Within a mean-field microkinetic model on rev-vdW-DF2 (worse than guessing on published processes), thermal ALD of Rh on Rh(211) from [RhCl(PF3)2]2, then O2 (doses: 10 Pa for 2 s then 100 Pa for 10 s, with 5 s purges) (remark: this model missed its lab check; every site acts as a step edge in the model; saturation is unsure, as dense layers rebuild the surface; no growth of Rh, with solid RhO2 favoured; that may be false, as this functional puts deposition too far uphill; not yet steady) is found to have a net Rh loading per cycle at T = 100 °C of 0.011 atoms/nm².
Within a mean-field microkinetic model on rev-vdW-DF2 (worse than guessing on published processes), thermal ALD of RhSi on Si-terminated MnP-type RhSi(011) (axes b < a < c) from Rh(Me-amd)(CO)2, then SiCl4, then H2 (doses: 10 Pa for 2 s then 100 Pa for 10 s then 100 Pa for 10 s, with 5 s purges, Me-amd: N,N'-dimethylacetamidinate) (remark: this model missed its lab check; growth from the precursor alone may be false; the precursor already loosens a ligand as it lands; the model has no sink for the precursor's carbon, so any that stays limits growth; no growth of RhSi, with solid Si3N4 favoured; that may be false, as this functional puts deposition too far uphill) is found to have a net Rh loading per cycle at T = 100 °C of 0.00 atoms/nm² and a net Si loading per cycle at T = 100 °C of 0.00 atoms/nm².